Calculations on the Ag2In3 (110) surface [C2/m] (thickness t = 9.0 Å) with optB88-vdW yield a surface energy of 0.6 J/m2.